Simulation summary

ordered Sn<sub>0.25</sub>Si<sub>0.125</sub>Ge<sub>0.625</sub> (P-42m) / PBE / atomic volume: 26.3 Å3/atom
(10-10) Li<sub>2</sub>SnF<sub>6</sub> surface (P-31m), 17.5 Å film / r²SCAN+D3(BJ) / electron affinity: 2.94 eV
(11-20) NaBeAs surface (P6<sub>3</sub>/mmc), 5.7 Å film / SCAN (remark: doubtful: it includes the strain energy of another functional's geometry) / surface formation energy: 0.96 J m⁻²
BN (P-6m2) / LDA (remark: doubtful) / direction-averaged hole mass m<sub>h</sub> (harmonic mean): 0.874 m_0
NbS<sub>2</sub> (P6<sub>3</sub>/mmc), neutral vacant S site, 24-atom cell / PBE+D3(BJ) / mean radial displacement of the defect's first coordination shell (positive outward): 0.153 Å / max. displacement of host atoms: 0.363 Å
Hg<sub>3</sub>Zn<sub>3</sub>Se<sub>5</sub>Te (P3m1), neutral Se-on-Hg antisite (next to 4 Se), 36-atom cell / PBEsol / theoretical energy of the lowest unoccupied state relative to the highest occupied state: 0.051 eV
GeSb2Se4 (R3m), neutral Se vacancy (next to 3 Ge), 28-atom cell / rev-vdW-DF2 / theoretical energy of the lowest unoccupied state relative to the highest occupied state: 0.000 eV
InGa<sub>2</sub>Al<sub>3</sub>N<sub>6</sub> (Cm), neutral O interstitial, 36-atom cell, from the pure elements / SevenNet-0 (machine-learned potential) / ΔE<sub>f</sub>: 1.29 eV
FeB-type YNi (Pnma), (010) surface, 4.1 Å film / PBEsol (remark: doubtful) / D(E) averaged from about 0.2 eV below to about 0.2 eV above E<sub>F</sub>: 0.462 states/eV per atom
W<sub>2</sub>Mo<sub>2</sub>S<sub>5</sub>Se<sub>3</sub>, I-for-Se substitution (site 2 of 3) in a sheet, 16.7% I / LAK / total magnetic moment per cell: 1 Bohr magnetons / max. atomic spin moment m<sub>s</sub>: 0.803 Bohr magnetons
La<sub>2</sub>YAlO<sub>6</sub> (R-3), N-for-O substitution, 16.7% N / PBEsol / total magnetic moment per cell: 1 Bohr magnetons / max. atomic spin moment m<sub>s</sub>: 0.514 Bohr magnetons
PtZnO2 (P4/nmm), sheet, 2 layers / HSE06@PBE / electron affinity: 4.56 eV